crystal, symmetry, functional, "ħω_p (intraband, unscreened) [eV]", lowest bare plasma energy over all polarisations [eV], position of the lowest plasmon resonance [eV], plasmonic figure of merit −ε′/ε″ at 633 nm, solar absorptance at zero transmittance [%], daylight transmission at 10 nm thickness [%]
tetragonal LaY2Cu, #99, DFT (r2SCAN), 2.84, 1.40, 11.40, 0.38, 40, 32